Calculated properties

formula & system & theory & remark & result \\
\hline
amorphous Si$_3$N$_4$, surface groups: 4.3 NH$_2$/nm² + 4.3 NH/nm² & reaction N-H* + Ru(EtCp)2 → N-Ru(EtCp)* + EtCpH (Ru(EtCp)2 = bis(ethylcyclopentadienyl)ruthenium) at a full inhibitor layer of acetic acid (bound by AcOH + NH2* → C2H3O2* + NH3; 4.3 per nm²), less one molecule per cell,, surface cell area 1.16 nm² & ωB97M-V//r2SCAN+rVV10 & not checked against measurements; a spectator ligand has slipped on or left its metal; an unconfirmed saddle; its edge-sharing tetrahedra may be unusually reactive; one patch of a glass that a learned potential made; the slab has a lower form & ΔE‡ relative to the separated reactants 2.50 eV; E$_a$ from the adsorbed state 3.62 eV; ΔE$_{TS}$, inhibited minus uninhibited surface, each at its best site 0.51 eV \\
bare W(110) slab & reaction MoCl5 → MoCl4* + Cl* at a full inhibitor layer of 1,2-ethanedithiol (bound by ethanedithiol → C2H4* + 2 S* + H2; 2.0 per nm²), surface cell area 1.48 nm² & optB88-vdW//r2SCAN+rVV10 & not checked against measurements; from a constrained structure, not a true saddle; the inhibitors move aside, over an unknown barrier & ΔE‡ relative to the separated reactants -1.70 eV; ΔE$_{TS}$, inhibited minus uninhibited surface, each at its best site 4.29 eV \\
amorphous HfO2 with 6.7 OH per nm² & reaction HfCl4 → HfCl3* + Cl* at a full inhibitor layer of butylamine (bound by BuNH2 + OH* → C4H10N* + H2O; 4.2 per nm²), 1.19 nm² cell & HSE06-D3(BJ)//r2SCAN+rVV10 & not checked against measurements; from a constrained structure, not a true saddle; one patch of a glass that a learned potential made; other bonds change too & ΔE‡ relative to the separated reactants -1.89 eV; ΔE$_{TS}$, inhibited minus uninhibited surface, each at its best site 0.48 eV \\
bare Cu(111) slab & reaction HfCl4 → HfCl3* + Cl* at a full inhibitor layer of acetic acid (bound by AcOH → C2H3O2* + ½ H2; 6.7 per nm²), surface cell area 1.48 nm² & optB88-vdW//r2SCAN+rVV10 & not checked against measurements; from a constrained structure, not a true saddle; the inhibitors move aside, over an unknown barrier; the top may be a constrained point on the way into the layer & ΔE‡ relative to the separated reactants -0.57 eV; ΔE$_{TS}$, inhibited minus uninhibited surface, each at its best site 0.13 eV \\
amorphous SiO2 with 4.1 OH per nm² & reaction O-[C5H13O2Si]* + HfI4 → O-HfI3* + [C5H13O2Si]I at a full inhibitor layer of trimethoxy(propyl)silane (bound by Si(nPr)(OMe)3 + H* → SiC5H13O2* + CH4O; 2.8 per nm²), less one molecule per cell,, 1.45 nm² cell & HSE06-D3(BJ)//r2SCAN+rVV10 & not checked against measurements; one patch of a glass that a learned potential made; the slab has a lower form & ΔE‡ relative to the separated reactants 0.63 eV; E$_a$ from the adsorbed state 2.17 eV; energy of the adsorbed products relative to the separated reactants -0.54 eV; overall reaction energy, separated reactants to separated products 0.27 eV \\
amorphous Al2O3 with 7.2 OH per nm² & reaction O-H* + MoO2Cl2 → O-MoO2Cl* + HCl at a full inhibitor layer of trichloro(propyl)silane (bound by Si(nPr)Cl3 + H* → SiC3H7Cl2* + HCl; 2.7 per nm²), less one molecule per cell,, 1.11 nm² cell & ωB97M-V//r2SCAN+rVV10 & not checked against measurements; a higher saddle may lie on the way; one patch of a glass that a learned potential made; the slab has a lower form & ΔE‡ relative to the separated reactants -0.27 eV; E$_a$ from the adsorbed state 0.86 eV \\
Cu2O(100) with 5.6 bridging OH per nm² (a model of copper's native oxide) & reaction O-[C3H9Si]* + HfCl4 → O-HfCl3* + [C3H9Si]Cl at a full inhibitor layer of (dimethylamino)trimethylsilane (bound by SiMe3(NMe2) + H* → SiC3H9* + C2H7N; 2.8 per nm²), less one molecule per cell,, 1.43 nm² cell & r2SCAN+rVV10 & not checked against measurements & ΔE‡ relative to the separated reactants 0.30 eV; E$_a$ from the adsorbed state 2.03 eV; energy of the adsorbed products relative to the separated reactants -0.56 eV; overall reaction energy, separated reactants to separated products -0.22 eV \\
bare Ru(0001) slab & reaction Ru(tmm)(CO)3 → C7H5O3Ru* + H* (by C-H scission; Ru(tmm)(CO)3 = tricarbonyl(trimethylenemethane)ruthenium) at a full inhibitor layer of N,N-dimethylaniline (bound by PhNMe2 → C8H10N* + ½ H2; 1.9 per nm²), surface cell area 1.57 nm² & r2SCAN+rVV10 & not checked against measurements; the inhibitors move aside, over an unknown barrier & ΔE‡ relative to the separated reactants 1.13 eV; E$_a$ from the adsorbed state 1.74 eV; ΔE$_{TS}$, inhibited minus uninhibited surface, each at its best site 4.76 eV; energy of the adsorbed products relative to the separated reactants 0.63 eV \\
bare Mo(110) slab & reaction [C2H5O]* + HfCl4 → Cl* + [C2H5O]HfCl3 at a full inhibitor layer of ethanol (bound by EtOH → C2H5O* + ½ H2; 5.9 per nm²), surface cell area 1.54 nm² & r2SCAN+rVV10 & not checked against measurements; the top may be a constrained point on the way into the layer & ΔE‡ relative to the separated reactants 0.38 eV \\
bare Pt(111) slab & reaction [C6H7N]* + Ru(tmm)(CO)3 → [C6H7N]Ru(tmm)(CO)2* + CO (Ru(tmm)(CO)3 = tricarbonyl(trimethylenemethane)ruthenium) at a full inhibitor layer of aniline (bound by aniline → aniline*; 1.8 per nm²), surface cell area 1.67 nm² & r2SCAN+rVV10 & not checked against measurements; a spectator ligand has slipped on or left its metal; an unconfirmed saddle & ΔE‡ relative to the separated reactants -0.40 eV; E$_a$ from the adsorbed state 0.36 eV \\
pristine (100) surface of TiN & reaction Ru(tmm)(CO)3 → Ru(tmm)(CO)2* + CO* (Ru(tmm)(CO)3 = tricarbonyl(trimethylenemethane)ruthenium) at a full inhibitor layer of N,N-dimethylaniline (bound by PhNMe2 → C8H10N* + ½ H2; 2.2 per nm²), surface cell area 1.78 nm² & rev-vdW-DF2//r2SCAN+rVV10 & not checked against measurements & ΔE‡ relative to the separated reactants 1.67 eV; ΔE$_{TS}$, inhibited minus uninhibited surface, each at its best site 1.97 eV; energy of the adsorbed products relative to the separated reactants 0.84 eV \\
amorphous InGaZnO4 with 6.9 OH per nm² & reaction O-[C3H9Si]* + Hf(NMe2)4 → O-Hf(NMe2)3* + [C3H9Si]NMe2 (Hf(NMe2)4 = tetrakis(dimethylamido)hafnium) at a full inhibitor layer of (dimethylamino)trimethylsilane (bound by SiMe3(NMe2) + H* → SiC3H9* + C2H7N; 3.4 per nm²), 1.16 nm² cell & r2SCAN+rVV10 & not checked against measurements; from a constrained structure, not a true saddle; one patch of a glass that a learned potential made; the slab has a lower form & ΔE‡ relative to the separated reactants 2.03 eV; E$_a$ from the adsorbed state 2.64 eV \\
amorphous TiSi2O6 & reaction Ti-O + H2O → Ti-OH + H-O of one molecule with one Ti-O bond, lowest found in a search over such bonds & rev-vdW-DF2 on r2SCAN+rVV10 geometries & barely checked against measurements; a learned potential made the glass; probably about 0.2 eV too low, to judge by coupled cluster on molecules; the search is unsure in glasses with a metal & energy of the transition state with respect to the separated reactants (free molecule and glass) -0.36 eV \\
bare C54-TiSi$_2$(001) slab & reaction MoO2Br2 → MoOBr2* + O*, surface cell area 1.57 nm² & rev-vdW-DF2//r2SCAN+rVV10 & r2SCAN+rVV10 missed its lab check on barriers; a higher saddle may lie on the way; its electronic state is in doubt; other bonds change too; the slab has a lower form & ΔE‡ relative to the separated reactants -5.12 eV \\
hydroxylated (-111) surface of monoclinic ZrO$_2$, with 4.5 bridging OH groups per nm² & reaction O-[C6H11]* + Ru(EtCp)2 → O-Ru(EtCp)* + [C6H11]EtCp* (Ru(EtCp)2 = bis(ethylcyclopentadienyl)ruthenium) at a full inhibitor layer of 3-hexyne (bound by hexyne + H* → C6H11*; 3.0 per nm²), surface cell area 1.33 nm² & r2SCAN+rVV10 & not checked against measurements; from a constrained structure, not a true saddle & ΔE‡ relative to the separated reactants 7.50 eV; E$_a$ from the adsorbed state 8.18 eV \\